DFT results

compound  symmetry  theory  mean distance from Hf to its 7 nearest neighbours [Å]
HfWO4  Pc  r2SCAN meta-GGA  2.127